{"formula": "bare Ru(0001) vs. a-SiO2 (4.1 OH/nm²)", "case": "initial uptake of pentakis(dimethylamido)tantalum after the inhibitor acetic acid (100 Pa; a full layer wherever it stays), gas-phase precursor at a pressure of 10 Pa", "xc": "transition-state theory on optB88-vdW//r2SCAN+rVV10 (no better than guessing on published processes)", "remark": "r2SCAN+rVV10 missed its lab check on sticking probabilities; first steps on ideal surfaces, not a film's selectivity; one patch of a glass that a learned potential made; the slab has a lower form; this approach missed its lab check on selectivity; uptake on Ru(0001) is rough", "log10 uptake rate on Ru(0001) minus log10 uptake rate on SiO2 at 150 °C": -44.1}